DFT results

compound  system  functional  remark  result
clean Cu(111)  ordered monolayer of the phosphonic acid C11H25O3P (R-PO(OH)2 → RPO3H* + ½ H2, R = undecyl), packing density 3.64 molecules/nm², 1 per supercell  optB88-vdW on rev-vdW-DF2 geometries  not checked against measurements  grafting energy per molecule from the vapour onto the ungrafted surface (favourable when negative) -2.63 eV
bare Ru(0001)  ordered monolayer of the thiol C11H24OS (R-SH → RS* + ½ H2, R = 11-hydroxyundecyl), 4.54 molecules per nm², 2 per cell  optB88-vdW on rev-vdW-DF2 geometries  not checked against measurements  grafting energy per molecule from the vapour onto the ungrafted surface (favourable when negative) -3.41 eV
bare α-Al2O3(0001)  ordered monolayer of the alcohol C4H10O (R-OH → RO* + H*, R = butyl, H* on a surface anion), 5.11 molecules per nm², 1 per cell  BEEF-vdW on rev-vdW-DF2 geometries  not checked against measurements  grafting energy per molecule from the vapour onto the ungrafted surface (favourable when negative) -1.78 eV
clean Mo(110)  ordered monolayer of the phosphonic acid C18H39O3P (R-PO(OH)2 → RPO3H* + ½ H2, R = octadecyl), packing density 4.09 molecules/nm², 2 per supercell  rev-vdW-DF2  not checked against measurements  grafting energy per molecule from the vapour onto the ungrafted surface (favourable when negative) -4.18 eV; areal reaction energy ΔE/A (uncoated surface and gas as reference, ΔE < 0 favorable) -17.1 eV/nm²; WF of the uncoated surface 4.83 eV
pristine m-HfO2(001)  ordered monolayer of the phosphonic acid C11H25O4P (R-PO(OH)2 → RPO3H* + H*, R = 11-hydroxyundecyl, H* on a surface anion), packing density 2.53 molecules/nm², 2 per supercell  rev-vdW-DF2  not checked against measurements; protons moved, so the layer isn't quite the equation's product; includes a rearrangement of the surface  grafting energy per molecule from the vapour onto the ungrafted surface (favourable when negative) -4.59 eV; areal reaction energy ΔE/A (uncoated surface and gas as reference, ΔE < 0 favorable) -11.6 eV/nm²
clean W(110)  ordered monolayer of the phosphonic acid C12H24F3O3P (R-PO(OH)2 → RPO3H* + ½ H2, R = 12,12,12-trifluorododecyl), packing density 4.04 molecules/nm², 2 per supercell  BEEF-vdW on rev-vdW-DF2 geometries  not checked against measurements  grafting energy per molecule from the vapour onto the ungrafted surface (favourable when negative) -3.03 eV; WF of the uncoated surface 5.07 eV
bare (101) surface of anatase TiO2  ordered monolayer of the phosphonic acid C18H39O3P (R-PO(OH)2 → RPO3H* + H*, R = octadecyl, H* on a surface anion), packing density 3.45 molecules/nm², 2 per supercell  r²SCAN+rVV10 on rev-vdW-DF2 geometries  not checked against measurements  grafting energy per molecule from the vapour onto the ungrafted surface (favourable when negative) -3.81 eV